DFT results

the reaction MoHCp(CO)3* → MoCp(CO)3* + H* on Mo(110) precovered with 11.4 O per nm², 1.75 nm² cell
functional: rev-vdW-DF2
remark: this method missed its lab check on clean surfaces' barriers; the layer has a lower arrangement that the search missed
energy of the transition state relative to the gas-phase reactant: -2.25 eV
energy of the transition state less that on the clean surface, both relative to the gas: 3.21 eV